Computed values

| Compound | Case | Theory | Remark | Oxygen-17 quadrupolar coupling C_Q [MHz] |
|---|---|---|---|---|
| InGaZnO₄ (amorphous, low density, 4.75 g/cm³) | O atom (bonded to 2 Ga and 1 Zn; 2.95 Å from the defect) at interstitial H (charge -1; as H on metal; nearest metals In at 1.8 Å, Ga at 3.0 Å, Ga at 3.0 Å, In at 3.0 Å and Zn at 3.1 Å) | HSE06 on r2SCAN geometries | such values missed their lab check; a learned potential made the glass; usually not the lowest form at this charge | 6.19 |